Compound & Case & Functional & Remark & Result \\
\hline
gaseous AlMe2(tBu) & name: (tert-butyl)dimethylaluminium & G0W0@ωB97X-D3(BJ)//ωB97X-D3(BJ) & not checked against measurements & binding energy of occupied level 8 (counted from the highest, with levels of like energy grouped) 14.9 eV; binding energy of occupied level 9 (counted from the highest, with levels of like energy grouped) 15.6 eV; binding energy of occupied level 10 (counted from the highest, with levels of like energy grouped) 17.9 eV; binding energy of occupied level 11 (counted from the highest, with levels of like energy grouped) 21.8 eV; binding energy of occupied level 12 (counted from the highest, with levels of like energy grouped) 22.1 eV; binding energy of occupied level 13 (counted from the highest, with levels of like energy grouped) 24.9 eV \\
gaseous SnFI & name: fluoroiodotin & G0W0@ωB97X-D3(BJ)//ωB97X-D3(BJ) & not checked against measurements & binding energy of occupied level 8 (counted from the highest, with levels of like energy grouped) 34.8 eV \\
gaseous AlMe2(OAc) & name: (acetato)dimethylaluminium & G0W0@ωB97X-D3(BJ)//ωB97X-D3(BJ) & not checked against measurements & binding energy of occupied level 8 (counted from the highest, with levels of like energy grouped) 15.1 eV; binding energy of occupied level 9 (counted from the highest, with levels of like energy grouped) 16.7 eV; binding energy of occupied level 10 (counted from the highest, with levels of like energy grouped) 17.2 eV; binding energy of occupied level 11 (counted from the highest, with levels of like energy grouped) 19.2 eV; binding energy of occupied level 12 (counted from the highest, with levels of like energy grouped) 21.7 eV; binding energy of occupied level 13 (counted from the highest, with levels of like energy grouped) 24.9 eV \\
gaseous InCl2(dmp) & name: dichloro(3-dimethylaminopropyl)indium & G0W0@ωB97X-D3(BJ)//ωB97X-D3(BJ) & not checked against measurements & binding energy of occupied level 8 (counted from the highest, with levels of like energy grouped) 13.5 eV; binding energy of occupied level 9 (counted from the highest, with levels of like energy grouped) 14.0 eV; binding energy of occupied level 10 (counted from the highest, with levels of like energy grouped) 14.0 eV; binding energy of occupied level 11 (counted from the highest, with levels of like energy grouped) 15.1 eV; binding energy of occupied level 12 (counted from the highest, with levels of like energy grouped) 15.7 eV; binding energy of occupied level 13 (counted from the highest, with levels of like energy grouped) 16.5 eV \\